DFT results

According to r2SCAN, Pd5Ag2Bi (I4/mmm) has a modulus of rigidity (G) of 38 GPa and a Young's modulus E of 104 GPa.
According to r2SCAN, interstitial Ni (Ni_i) in V5TaC4 (C2/m, #12) has a Ni binding energy (one added atom) of -1.44 eV, a volume change on inserting one Ni atom of 5.1 Å³ and a change in total magnetization of the cell upon insertion of one Ni atom of 0.00 Bohr magnetons.
According to r2SCAN, Zr5O2 (C2/c) has a modulus of rigidity (G) of 79 GPa and a Young's modulus E of 201 GPa.
According to r2SCAN+U ΔSCF, scaled to measurement, SrZrSi2O7 (P21/c) has an estimated position of the lowest-energy 4f–5d absorption of trivalent cerium of 4.18 eV.
According to r2SCANh, Ga7Mg16TlP8N32 (Cm, #8) has a calculated bandgap of 3.41 eV.
According to r2SCAN, interstitial Ne (Ne_i) in gamma-Ni31Si12 (remark: with one Ni atom pushed out of its site, with the framework broken) has a Ne binding energy (one added atom) of -4.46 eV.
At the r2SCAN level, kesterite SnMgCu2Se4 shows a modulus of rigidity (G) of 23 GPa and a Young's modulus E of 60 GPa.
At the RPBE level, Sn6Mn6Sm(0001) (P6/mmm, #191) shows a γ_surf of 0.89 J m-2.
According to r2SCAN+rVV10, Hf7Ba2O16 (R-3, #148) has a heat of formation of -3.76 eV/atom.
According to r2SCAN, the (111) surface of CaSc4Au5 (P4/mmm) has a WF of 3.37 eV.
According to r2SCAN, CoYPO (P4/nmm, #129) has a heat of formation of -2.12 eV/atom.
At the r2SCAN level, Ni4MgAs2 (P4_2/mnm, #136) shows a modulus of rigidity (G) of 43 GPa and a Young's modulus E of 119 GPa.
According to r2SCAN+D4, a neutral Te vacancy (V_Te) in α-GaGeTe (Te-rich) has a formation energy E_f of 2.76 eV.
At the r2SCAN+rVV10 level, the (110) surface of MgIn2Te4 (I-4) (remark: may be polar) shows a γ_surf of 0.55 J m-2.
According to r2SCAN, GaZnSbTe (Pmn2_1, #31) has an electronic contribution to the dielectric constant from r2SCAN of 10.85.
According to r2SCAN, MoHfGe (Pnma, #62) has a modulus of rigidity (G) of 102 GPa and a Young's modulus E of 258 GPa.